Simulation summary

Rb3CaMn2Cl9 [P-3m1] by r2SCAN+U+rVV10 → electron density of states mass 8.6 m_e, effective density of conduction states at 300 K 6.3e+20 per cm³, distance to the next conduction band of its spin 0.00 eV, hole mass 6.3 m_e, hole density of states mass 11 m_e, effective density of valence states at 300 K 8.8e+20 per cm³